DFT results

When an arsenic atom occupying a sulfur lattice site in orthorhombic Na₂CoS₂ (space group Ibam, No. 72) (1/12 substitution) is calculated with PBEsol+DMFT, the largest long-lived d-shell local moment in the paramagnetic state is 1.871 μ_B and the maximum instantaneous local moment of a d shell is 2.078 μ_B.
When monoclinic MgAs₂P₂ (space group P2₁/c, No. 14) is calculated with r²SCAN+rVV10, the strong-absorption onset (α = 10 μm⁻¹) is 2.124 eV, the optical reflectance for 589 nm light is 34.13 %, the n at 589 nm is 3.750, the Im(ñ) at 589 nm is 0.457, the n at 193 nm is 1.873 and the Im(ñ) at 193 nm is 2.650.